Computed values

Os (space group P63/mmc), free-standing 0.65 nm thick (0001) film, 3 atomic layers by PBEsol + non-self-consistent spin-orbit coupling on rescaled r2SCAN geometries → DOS at EF 0.830 states/(eV atom)
perovskite CaTiO3 with 1 Sc for Ti and 1 Nb for Ti in 8 formula units, lowest arrangement found, stress-free, space group P1, pseudocubic axes a ≤ b ≤ c by r2SCAN+rVV10 (remark: this method missed its lab check; the cell is polar, so this may be a frozen ferroelectric's response) → polar soft-mode frequency ωSM along a 50 1/cm, soft-mode frequency ωs in the b direction 50 1/cm, soft-mode wavenumber along c 70 1/cm, ratio of the soft-mode dielectric strength to the ionic permittivity along a 0.63, fractional soft-mode contribution to ε_ion along b 0.20, soft-mode dielectric strength normalised to the sum over all polar phonons (E ∥ c) 0.14
stack of HfO2 (monoclinic, (010) orientation) between TiN(001) electrodes with its oxygen content raised by 3.7 atoms/nm², added O atom (bonded to 5 Ti at 2.10 to 2.24 Å; in the electrode's outer plane) at O on N's site (in the electrode's outer plane) in a stack by PBEsol ΔSCF on r2SCAN geometries (remark: atoms' shifts narrowly missed their lab check; one small model of the interface; the oxide's binding energies are probably too high) → Fermi-level-referenced O 1s binding energy (calibrated with one measured line) 530.70 eV
N on O's site in amorphous In-Zn oxide (In:Zn = 1:1) by HISS (remark: a learned potential made the glass; not checked against measurements, and a related check on crystals missed; a single hole may be bound too weakly) → σ[ε(+1/0)], site-to-site 0.59 eV, σ[ε(0/-1)], site-to-site 0.32 eV, intersite standard deviation of the height of the (+1/0) level above the top of the valence band 0.62 eV, intersite standard deviation of the height of the (0/-1) level above the top of the valence band 0.36 eV
Ta/Cu(110) (single adatom) by transition-state theory on r2SCAN+rVV10 (remark: this method missed its lab check on barriers; the adatom is metastable, as it's lower once it enters or rearranges the surface) → Γ_hop per path in the second easiest direction at 25 °C 5.2e-26 s⁻¹, Γ_hop per path in the second easiest direction at 100 °C 2.1e-18 s⁻¹, Γ_hop per path in the second easiest direction at 250 °C 9.5e-10 s⁻¹, Γ_hop per path in the second easiest direction at 400 °C 6.1e-05 s⁻¹
amorphous oxide with a metal composition of In:Ga:Zn = 1:2:1, O atom (neighbours Ga at 1.83 Å (which has 3 O), Ga at 1.90 Å (4 O), Zn at 2.04 Å (4 O); 2.46 Å from the defect) at an O vacancy holding two H (charge 0; as two H on metals; the missing O was bonded to 1 In, 2 Ga and 1 Zn; nearest metals Ga at 1.8 Å, Ga at 2.1 Å, In at 2.1 Å, Zn at 2.6 Å and Zn at 3.6 Å) by HSE06 ΔSCF on r2SCAN geometries (remark: not checked against measurements; a learned potential made the glass) → O 1s core-level shift (CLS) from the mean O binding energy in the pristine film -0.49 eV
an interstitial O at the 180° domain wall on (010) in polar orthorhombic (Pca21) HfO2, with the tetragonal pattern reversed and the polar layers in register, which is locally Pbca, charge -2, defect at (0, 0, 0.5) of the non-polar parent's cell, one defect per 53 Å² of wall by PBEsol on r2SCAN+rVV10 geometries (remark: not checked against measurements; the defect partly reverses its neighbours; the defect changes its form as the wall passes; uncorrected for its images' field, which can attract the wall) → magnitude of the defect energy difference between the two domains 0.000 eV
MoOCl4(ads) → MoOCl3(ads) + Cl(ads) on Mo(110) at a B precoverage of 23.2 nm⁻², 1.12 nm² surface supercell by harmonic transition-state theory on RPBE//rev-vdW-DF2 (remark: an adsorbed state may be short-lived) → log10(kf/s⁻¹) at 200 °C 8.4, log10(kf/s⁻¹) at 300 °C 9.1, log10(kf/s⁻¹) at 400 °C 9.5
a-InGaZnO4 at a low density of 4.75 g/cm³, O atom (of a hydroxyl; neighbours Ga at 1.81 Å (which has 4 O), Zn at 1.96 Å (4 O); H at 1.034 Å; 1.03 Å from the defect) at interstitial H (charge +1; as a hydroxyl; nearest metals Ga at 2.2 Å, Zn at 2.3 Å, Zn at 2.4 Å, In at 3.1 Å and Ga at 3.1 Å) by LAK ΔSCF on r2SCAN geometries (remark: a learned potential made the glass; includes a lasting rearrangement of the glass; without the cell's charged background, about 0.2 eV higher per unit of positive charge) → O 1s core-level shift (CLS) from the mean O binding energy in the pristine film 1.48 eV
bare W(110), Cl atom (bonded to 3 W of the surface; one of 2 alike) of reacted SiH2Cl2 (split into SiH2 (on W) and 2 × Cl (on W)), coverage 0.88 per nm² by RPBE ΔSCF on r2SCAN+rVV10 geometries (remark: not checked against measurements; other products may be lower) → Cl 2p3/2 CLS vs. Si-bonded Cl in gas-phase SiH2Cl2 (WF of the adsorbate-free surface added) -2.00 eV
vapor-phase ligand metathesis of Ir(CH2CHCH2)(CO)3 with Al(CH3)3 giving Ir(CH3)(CO)3 and Al(CH2CHCH2)(CH3)2 by PW6B95-D3(BJ)//ωB97X-D3(BJ) (remark: not checked against measurements; part of the path wasn't followed, so the barrier may be higher; a lower saddle may exist) → activation enthalpy ΔH‡ at 298 K for the singlet pathway from isolated reactants 58.2 kJ/mol
IF4 + F⁺ + 2e⁻ channel in the electron ionization of gas-phase IF5 by CCSD(T)//ωB97X-D3(BJ) (remark: not checked against measurements) → thermodynamic energy threshold E_thr at 0 K 21.30 eV